Computed values

Within PBE0-D3(BJ), the gas-phase reaction ZnH(SH) → Zn + H2S (remark: not checked against measurements) is found to have a heat of reaction at 298 K (ΔH, negative if exothermic) of 77.4 kJ/mol and a molar reaction entropy Δ_rS_m at 298 K and 1 bar of 98 J/(mol K).
the gas-phase reaction V(OMe)4 + NH3 → V(NH2)(OMe)3 + MeOH was studied in ωB97M-V//PBE0-D3(BJ) (remark: not checked against measurements), where its heat of reaction at 298 K (ΔH, negative if exothermic) equals 45.8 kJ/mol, its ΔG (298 K, 1 bar) equals 39 kJ/mol, its ΔG (500 K, 1 bar) equals 33 kJ/mol and its ΔG (700 K, 1 bar) equals 25 kJ/mol.